formula  case  method  remark  log10(k/s⁻¹) from an intermediate at 100 °C  log10(k/s⁻¹) from an intermediate at 200 °C  log10(k/s⁻¹) from an intermediate at 300 °C  log10(k/s⁻¹) from an intermediate at 400 °C
α-quartz SiO₂(10-10) terminated by vicinal silanols at 7.6 per nm²  reaction O-H* + SiH3(NiPr2) → O-SiH3* + HNiPr2 (first ligand exchange), 1.31 nm² cell  transition-state theory on HSE06-D3(BJ)//r2SCAN+rVV10  r2SCAN+rVV10 missed its lab check on barriers  11.4  11.7  11.9  12.0